crystal  space group  method  result
MoSn2F8  P-1, no. 2  r2SCAN+U+rVV10  effective mass of electrons at an angle of 12° to [110] 4.1 m_0; electron effective mass at 12° from the normal to the ab plane 8.1 m_0; effective electron mass m*e (∥ [1−10]) 35 m_0
CrLaO4Br  C2/m, no. 12  r2SCAN  electron effective mass in a direction tilted 4 degrees from the c axis 5.0 m_0; me* at 4° from the (100) plane normal 10 m_0; electron effective mass along the b axis 19 m_0
Sr2PbMnBr8  P2/m  r2SCAN+U+rVV10  electron effective mass along the b axis 0.53 m_0; electron effective mass in a direction tilted 2 degrees from the c axis 1.7 m_0; me* at 2° from the (100) plane normal 17 m_0
Ta2AlO6  P42/mnm, no. 136  r2SCAN  mn* parallel to the (001) plane 3.0 m_0; me* along c 4.5 m_0
C24H40O6  P-1, no. 2  r2SCAN+rVV10  electron effective mass m* along a direction tilted 11° from the reciprocal axis b* 3.4 m_0; electron effective mass at 15° from the a axis 9.2 m_0; electron effective mass at 15° from the normal to the ab plane 21 m_0
SrCu2F11  I4/mcm  r2SCAN  mn* parallel to the (001) plane 2.3 m_0
LiWCl6  P1  r2SCAN+U+rVV10  effective mass of electrons at an angle of 10° to [1−10] 4.2 m_0; effective mass of electrons at an angle of 10° to [110] 5.6 m_0; electron effective mass at 3° from the normal to the ab plane 38 m_0
C10H5ClO3  P-1  r2SCAN+rVV10  electron effective mass in a direction tilted 4 degrees from the c axis 2.3 m_0; electron effective mass m* along a direction tilted 13° from the reciprocal axis b* 4.0 m_0; electron effective mass at 15° from the a axis 15 m_0
ScAuCaS3  Cmcm, no. 63  r2SCAN  effective mass of electrons along the crystallographic a axis 0.70 m_0; electron effective mass along the b axis 0.71 m_0; me* along c 0.76 m_0
CrSbSe3  P21/m, no. 11  r2SCAN+rVV10  me* at 18° from the (100) plane normal 0.41 m_0; electron effective mass along the b axis 0.63 m_0; electron effective mass in a direction tilted 18 degrees from the c axis 0.84 m_0
InScRb2Br6  R-3, no. 148  r2SCAN+rVV10  mn* parallel to the (001) plane 1.7 m_0; me* along c 2.7 m_0
CsZnPO4  Pna21  r2SCAN  electron effective mass along the b axis 0.44 m_0; me* along c 0.46 m_0; effective mass of electrons along the crystallographic a axis 0.51 m_0
BiLaOS2  P4/nmm, no. 129  r2SCAN+rVV10  mn* parallel to the (001) plane 0.14 m_0; me* along c 12 m_0
Ho2SiI2  R-3m, no. 166  r2SCAN+rVV10  mn* parallel to the (001) plane 0.21 m_0; me* along c 6.8 m_0
C22H24Er2O16  P-1, no. 2  r2SCAN+rVV10  effective mass of electrons at an angle of 30° to [101] 14 m_0; effective mass of electrons at an angle of 5° to [10−1] 28 m_0
Ba2Cu2TeSeF2  P4mm  r2SCAN  mn* parallel to the (001) plane 0.29 m_0; me* along c 1.4 m_0